tantalum disilicide [#180], v(Ta)–Hᵢ complex
functional: r2SCAN + defect scattering theory
remark: not checked against measurements
direction-averaged residual resistivity per atomic percent in the dilute limit: 65.5 μΩ cm per at.%
specific residual resistivity along the a axis (dilute limit): 81.6 μΩ cm per at.%
dilute-limit defect resistivity per at.% for current along c: 33.3 μΩ cm per at.%

aqueous-phase Si–F hydrolysis of Si(OH)₃-F by H2O, no added explicit waters, c(etchant) = 1 mol dm⁻³, via an associative pathway
functional: ωB97M-V/SMD//B3LYP-D4
remark: this method missed its lab check
ΔG(separated reactants → reactant complex) at 25 °C: 5.6 kJ/mol
ΔGIM relative to the sum of the isolated reactants (adduct intermediate, T = 25 °C): 37.2 kJ/mol
Gibbs free energy of TS2 (Si–F bond cleavage with H transfer) relative to the separated reactants at 25 °C: 130.0 kJ/mol
Gibbs free energy of the product complex relative to the separated reactants at 25 °C: 40.5 kJ/mol

reaction Ti(N(CH3)2)3Cp(g) + 2 SiH4(g) → TiSi2(s) + CpH(g) + 3 CH3NCH2(g) + 5 H2(g)
functional: CCSD(T) with measured sublimation enthalpies and rev-vdW-DF2's formation energy of the solid
reaction enthalpy ΔH at T = 298 K: 3.30 eV

silicon dangling bond with two O back-bonds and one Si back-bond near the SiO₂/Si(111) interface, 1.4 Å into the amorphous SiO2 from interface 1, total charge 0, reaction: Si• + HCl → Si-Cl + H
functional: r2SCAN
remark: one path at one site in one model; the released atom ends up bonded, not free; more than one step, with one saddle converged; not checked against measurements
reverse activation energy: 1.48 eV

the gas-phase ion-pair formation e⁻ + CrCp(CO)(NO) → CrCp(NO)⁻ + CO⁺ + e⁻
functional: PBE0-D3(BJ)//ωB97X-D3(BJ)
remark: not checked against measurements
Eth (thermochemical, 0 K): 14.07 eV

beta-gallium oxide, Hg(Ga), charge +1, spin 1, on the Ga site with 6 O at a mean 2.00 Å, about Cs symmetry, nucleus: Ga with 6 O at 1.91 to 2.13 Å, 3.19 Å from the atom with the most spin, mean of 2 alike
functional: HSE06
remark: the isotropic part lacks core polarization
⁶⁹Ga principal hyperfine coupling constant (smallest in magnitude): -17.9 MHz
⁶⁹Ga A-tensor eigenvalue of intermediate magnitude: -18.1 MHz
⁶⁹Ga A-tensor eigenvalue of largest magnitude: -18.3 MHz

CH3CH2OH adsorbed on Mo(110) precovered with 2.3 (EtCp) per nm², 1.75 nm² cell
functional: rev-vdW-DF2
remark: this method missed its lab check on clean surfaces; the clean surface's cell may differ in width; it binds differently on the clean surface
change in adsorption energy relative to the clean surface (positive = weaker binding): 0.45 eV

the reaction SiH3Cl* → SiH2Cl* + H* on Ru/Si-terminated CsCl-type RuSi(110) precovered with 14.4 Si per nm², 0.97 nm² cell
functional: r2SCAN+rVV10//rev-vdW-DF2
remark: not checked against measurements; the surface itself rearranges
ΔE of reaction with adsorbates at infinite separation: -0.33 eV

ZB gallium arsenide, Ti(Ga), charge -1, spin 1, about Td symmetry, nucleus: Ti with 4 As at 2.54 Å, part of the defect and with the most spin
functional: DD-PBE0 on HSE06 geometries
remark: not checked against measurements
⁴⁷Ti quadrupolar coupling constant: 0.00 MHz

zinc-blende gallium phosphide, O(P)–Mg(Ga) complex, charge -1, spin 1/2, about Cs symmetry, nucleus: Ga with 4 P at 2.36 to 2.37 Å, 3.9 Å from the atom with the most spin
functional: HSE06
remark: the isotropic part lacks core polarization
⁶⁹Ga principal hyperfine coupling constant (smallest in magnitude): 91.5 MHz
⁶⁹Ga A-tensor eigenvalue of intermediate magnitude: 93.3 MHz
⁶⁹Ga A-tensor eigenvalue of largest magnitude: 106 MHz

formation of [WO₂(C₄H₃O₅)(OH)]²⁻ from [WO₄]²⁻ and C₄H₆O₅ in aqueous solution with release of H₂O, ligand, in any protonation state: L-malate
functional: ωB97M-V/SMD//B3LYP-D4 with 12 explicit outer waters plus a DLPNO-CCSD(T) correction found without them
remark: not checked against measurements, and ωB97M-V/SMD's mean absolute error on binding constants is 2.5 log units
log K at 25 °C: 6.6

Ni at the fcc Rh Σ7 (321)[-111] symmetric tilt GB, solute swapped for a Rh atom 2.4 Å from the plane of the boundary, one per 0.81 nm² of boundary area
functional: r2SCAN
remark: this method missed its lab check
segregation energy ΔE_seg from a bulk Rh substitutional site (negative if bound): -0.07 eV

tetragonal (P42/nmc) Hf0.5Zr0.5O2 with Sr on 6.25% of the cation sites and compensating vacancies on 3.12% of the O sites, clamped to the polar phase's (111) plane at -2% biaxial strain, in its own lowest orientation, one quasi-random Hf15Zr15Sr2O62 cell
functional: HSE06 on r2SCAN+rVV10 geometries
remark: not checked against measurements; the tetragonal cell is distorted, and is tetragonal only on average
highest occupied state relative to that of the polar Pca2_1 film (anion alignment): 0.07 eV
conduction band edge relative to that of the polar Pca21 film, with levels aligned at the anions: 0.21 eV

a-InGaO (In:Ga = 1:5), interstitial H (charge -1)
functional: r2SCAN
remark: not checked against measurements; a learned potential made the glass; without the cell's charged background, about 0.2 eV higher per unit of positive charge; with the core hole its sign may differ; some sites include a lasting rearrangement of the glass; most sites probably have a lower form
mean of 32 per-site averages of the initial-state O 1s XPS binding energy shift for oxygen within 4 Å of the defect, with respect to the same atoms in its absence: -0.11 eV
minimum over 32 defect sites of the mean initial-state O 1s core-level binding-energy shift of O atoms within 4 Å of the defect, relative to the same atoms without the defect: -0.26 eV
initial-state O 1s core-electron binding energy shift (ΔCEBE) from the same atoms in the defect-free host, averaged over O within 4 Å of the defect, maximum of 32 sites sampled: 0.12 eV

the reaction Ru(acac)2(CO)2* → Ru(acac)2(CO)* + CO* on Al/Ru-terminated RuAl(110), acac: acetylacetonate
functional: optB88-vdW//rev-vdW-DF2
remark: this method puts whole depositions too far uphill
ΔE of reaction with adsorbates at infinite separation: -1.36 eV

clean AlN(10-10) surface, C atom (in C5H16NSi2; bonded to 3 H and Si; one of 5 alike) of reacted SiMe3(NHSiMe3) (split into C5H16NSi2 (on Al and N) and CH3 (on Al)), adsorption density 0.59 nm⁻²
functional: r2SCAN on r2SCAN+rVV10 geometries
remark: other products may be lower
Bader charge on C in the ground state: -0.76 e
QTAIM charge of C in the presence of the core hole, including the hole's charge: -1.43 e
adsorbate's uptake of Bader electrons in response to core ionisation (overstates the charge transfer): 0.15
spread of the C 1s initial-state shifts across like atoms (highest minus lowest): 0.40 eV

wurtzite GaN [P63mc], Ta on Ga's site, charge +1, spin 1/2, about Cs symmetry, nucleus: Ga with 4 N at 1.93 to 1.97 Å, 3.28 Å from the atom with the most spin, mean of 2 alike
functional: PBEsol on HSE06 geometries
remark: the isotropic part lacks core polarization
Fermi contact term for ⁶⁹Ga: 40.1 MHz
axial hyperfine coupling constant b of ⁶⁹Ga (with A∥ = a + 2b): 1.70 MHz

protolysis reaction RuF₅(g) + (CH₃)₂NNH₂(g) → Ru(CH₃N(CH₃)NH)F₄(g) + HF(g)
functional: r2SCAN-D4//ωB97X-D3(BJ)
remark: the same calculation in ωB97M-V missed its lab check on activation energies
activation enthalpy ΔH‡ at 298 K (quartet pathway, relative to isolated reactants): -142.5 kJ/mol

HfSiO4 [I41/amd], F on O's site next to Ti on Hf's site, charge -1, spin 1, about Cs symmetry, nucleus: Ti with 7 O at 2.11 to 2.36 Å, part of the defect and with the most spin
functional: PBEsol on HSE06 geometries
remark: transition-metal guests' couplings missed their lab check; the orbital term is left out, and may be large
⁴⁷Ti anisotropic hyperfine coupling b (A∥ = a + 2b): -5.26 MHz

c-SrTiO₃:Nb (Pm-3m) with Nb_Ti on 12.5% of Ti sites, 2.1×10²¹ cm⁻³, periodically doped with neutral impurities, r2SCAN cell parameters from before doping, excluding SOC
functional: TASK on r2SCAN geometries
remark: not checked against measurements; forms that distort the whole host were lower
shift of the valence band maximum on doping, referenced to the host atomic cores: -0.177 eV
spectral weight retained by the valence band edge: 99 %
VBM weight on Nb: 0.0 %
CBM shift upon doping, with host-core alignment: -0.010 eV
Bloch spectral weight of the CB edge: 84 %
CBM weight on Nb: 19 %

β-Si3N4 [P63/m], Al on Si's site next to C on Si's site, net spin 1 μB at charge -2 and 0 μB at charge -3
functional: HISS + one-dimensional multiphonon theory with HSE06 coupling
remark: the pair isn't bound at some charges; the repulsion is overstated; such values missed their lab check badly, and real capture can be far faster
direct multiphonon electron capture cross-section at room temperature, charge state -2: 2.1e-20 cm²

interstitial H near the interface of amorphous Al2O3 on bixbyite In2O3(001), 0.6 Å into the amorphous Al2O3 from interface 2, bonded to 1 O at charge +1, bonded to 2 Al at charge -1
functional: r2SCAN
remark: one site in one model; a metastable level in HSE06; its depth differs with its charge; the same calculation in HSE06 missed its lab check
ε(0/-1) relative to the valence band maximum of bixbyite In₂O₃: 1.57 eV

N on O's site with added H near the interface of amorphous Al2O3 on β-Ga2O3(-201), at a depth of 1.1 Å inside the β-Ga₂O₃, measured from interface 1
functional: HISS
remark: one site in one model; the passivant doesn't stay bonded at the defect; includes a wider rearrangement of the stack; not checked against measurements
binding energy (positive if bound) relative to a free H atom (Fermi level at the VBM of β-Ga2O3): 6.69 eV

amorphous In-Ga oxide (In:Ga = 1:1), Ga atom (bonded to 4 O at 1.85 to 1.87 Å), defect-free, quenched sample 5
functional: LAK on r2SCAN geometries
remark: such values missed their lab check; a learned potential made the glass; the sign means little, as η is near 1
⁷¹Ga quadrupolar coupling constant C_Q: -10.4 MHz

the reaction MoH(NH3)Cp2* → Mo(NH3)Cp2* + H* on Mo/N-terminated β-Mo2N(001)
functional: r2SCAN+rVV10//rev-vdW-DF2
remark: the same calculation in rev-vdW-DF2 missed its lab check; an adsorbate's ring lies on the surface, and has nearly left its metal
barrier height from the adsorbed reactant to the transition state: 0.26 eV

clean (111) surface of platinum, surface Pt atom (bonded to 9 Pt, and to N of the adsorbate; 0.2 Å above the adsorbate-free surface's top heavy atom; one of 2 alike) beside the adsorbed product of the step SiMe3* → SiMe2* + Me* (earlier: SiMe3(NMe2) dissociates at its bond to NMe2), adsorption density 0.94 nm⁻²
functional: r2SCAN on r2SCAN+rVV10 geometries
remark: the program warned about the relaxation's electronic state; the product may have lower forms
Bader charge on Pt in the ground state: 0.13 e
QTAIM charge of Pt in the presence of the core hole, including the hole's charge: 0.15 e
spread of the Pt 4f7/2 initial-state shifts across like atoms (highest minus lowest): 0.08 eV

a-SiO₂ with 1.4 free OH/nm², one impact of a neutral 25 eV Cl atom, incidence along the surface normal, impact parameter 0.34 Å with respect to O at 0.6 Å depth and 1.46 Å with respect to Si at 1.2 Å depth, surface temperature 0 K, depth counted downward from the top host atom
functional: r2SCAN molecular dynamics
remark: one trajectory, not a mean; a learned potential made the glass
potential energy change ΔV at 0.8 fs along the trajectory: -0.07 eV
potential energy change ΔV at 6.2 fs along the trajectory: -0.15 eV
potential energy change ΔV at 11.5 fs along the trajectory: 0.32 eV
potential energy change ΔV at 17.2 fs along the trajectory: 5.06 eV
potential energy change ΔV at 22 fs along the trajectory: 8.52 eV
potential energy change ΔV at 25 fs along the trajectory: 7.25 eV

a-GaZnO (Ga:Zn = 1:2), O atom (bonded to 1 Ga and 3 Zn; 3.20 Å from the defect) at an O vacancy (charge 0; the missing O was bonded to 1 Ga and 3 Zn; nearest metals Ga at 1.4 Å, Zn at 1.6 Å, Zn at 2.2 Å, Zn at 2.3 Å and Zn at 3.2 Å)
functional: r2SCAN
remark: such values missed their lab check; a learned potential made the glass; the sign means little, as η is near 1
C_Q(¹⁷O): -2.29 MHz
quadrupole asymmetry parameter η: 0.99

Ir(hfac)(CO)₂* → Ir(CF₃C(O)CC(CF₃)O)(CO)₂* + H* on Ir(111) with 15.5 Zn atoms nm⁻² preadsorbed, 1.61 nm² cell, hfac: hexafluoroacetylacetonate
functional: rev-vdW-DF2
remark: this method missed its lab check on clean surfaces' barriers
barrier height from the adsorbed reactant to the transition state: 2.26 eV
transition-state energy relative to the gas-phase reactant: 1.16 eV

zinc-blende ZnSe [F-43m], Li on Zn's site next to Li on Zn's site, charge 0, atom: Se with 1 Se at 2.45 Å, 1 Li at 2.52 Å and 2 Zn at 2.52 Å, 2.5 Å from the defect
functional: r2SCAN
ground-state Bader charge of Se: -0.50 e
Δq_Bader(Se) relative to the pristine bulk: 0.30 e

Ga vacancy near the interface of SiO₂ on the polar faces of GaN, 3.3 Å into the GaN from interface 1 (Ga-face (0001) GaN against SiO₂), site bonded to 4 N
functional: HSE06
remark: one site in one model; a metastable level; the defect moves or rebonds away from this site; a broken-symmetry spin state; this method missed its lab check; includes rebonding
defect level above the GaN VBM for a change of charge from +2 to +1 with atoms frozen in the initial-state geometry: 2.54 eV
reorganization energy in the final charge state, q = +2 → +1: 1.42 eV
1D configuration coordinate offset ΔQ, charge states +2/+1: 11.2 amu^½ Å

bare, unpassivated (0001) surface of the α polymorph of Al₂O₃, Cl atom (bonded to Al of the surface) of the adsorbed product of the step SiCl3* → SiCl2* + Cl* (earlier: Si2Cl6 dissociates at its bond to SiCl3; SiCl3 = trichlorosilyl), adsorption density 0.73 nm⁻²
functional: HSE06 ΔSCF on r2SCAN+rVV10 geometries
remark: not checked against measurements; the product may have lower forms
Cl 2p3/2 binding energy shift relative to Cl bonded to Si in gas-phase Si₂Cl₆: -2.85 eV